Q: What does LDA give for CS14 (space group R-3m) (+3% biaxial strain in the (0001) plane, other dimensions held)?
A: The direction-averaged hole mass m_h (harmonic mean) is 3.334 m_e.

Task: estimate the HSEsol result for wurtzite-derived zinc silicon nitride (+4.5% [001]/[100] shear strain).
Answer: calculated E_gap 4.72 eV

Q: What does r2SCAN give for intermetallic FeNi6 (space group No. 166)?
A: The unit-cell edge length a is 2.475 Å, the unit-cell edge length c is 42.45 Å, the mass per unit volume is 9.028 g/cm^3 and the average nearest-neighbor distance is 2.464 Å.

Q: What does PBEsol give for Pt3Rh2Al (space group Cmmm)?
A: The incompressibility is 259 GPa.

Q: What does HSE06+D3(BJ) give for VPtSe2Te2 (space group No. 8) (spin-parallel state)?
A: The net spin moment is 0.17 μ_B/atom.

Q: What does PBEsol give for intermetallic HfZrAg8 (space group No. 12)?
A: The volume per atom is 17.4 Å3/atom.

Task: estimate the r2SCAN result for the titanium chromium boride Ti3CrB4 (space group No. 166).
Answer: D(E) averaged from about 0.2 eV below to about 0.2 eV above E_F 0.394 states/eV per atom

Task: estimate the PBEsol result for intermetallic Fe3CoNi8 (space group No. 65) ((001) plane strained biaxially by +1.5%).
Answer: volume per atom 10.7 Å3/atom

Task: estimate the PBEsol result for the zirconium titanium nitride ZrTiN2 (space group No. 5) (-4.5% biaxial strain in (010), no Poisson relaxation).
Answer: D(E) averaged from about 0.4 eV below to about 0.4 eV above E_F 0.345 states/eV per atom, E_strained − E_unstrained 99.68 meV per atom and mean biaxial stress (tension positive) -37.33 GPa

Q: What does B1WC give for the magnesium manganese tungsten oxide MgMnW2O8 (space group No. 3) (spin-parallel state)?
A: The maximum spin magnetic moment on a single atom is 4.451 μ_B.

Task: estimate the PBEsol result for Sc3As2Se (space group No. 164).
Answer: formation energy -1.54 eV/atom

Q: What does r2SCAN give for RbCd4Bi3 (space group P4/mmm)?
A: The formation energy is -0.17 eV/atom.